DFT results

| compound | system | theory | remark | result |
|---|---|---|---|---|
| N on Si's site with added H near the interface of nitrided SiO2 on 4H-SiC(11-20) | 2.3 Å into the 4H-SiC from interface 1 | r2SCAN | one site in one model; includes a wider rearrangement of the stack; the passivant doesn't stay bonded at the defect; not checked against measurements | passivation reaction energy referenced to H2 molecules, with the Fermi level at midgap of 4H-SiC (negative = exothermic) -0.78 eV |
| Si dangling bond (backed by three Si) with added H near the interface of HfO2/SiO2 on Si(001) | 0.7 Å into the Si from interface 4, the lower (001) face of Si against SiO2 | HISS | one site in one model; a lower structure may be missing; the same calculation in HSE06 missed its lab check | energy change on passivation, with atoms exchanged with H2 molecules and the Fermi level at the centre of the silicon band gap (negative if energy is released) -1.11 eV |